With HSE06, we obtain for SrZrGe2O7 (space group P21/c) a computed electronic band gap of 5.7 eV.

Calculations on CdZn15Si8O40 (space group P1) with HSE06 yield a computed electronic band gap of 4.2 eV.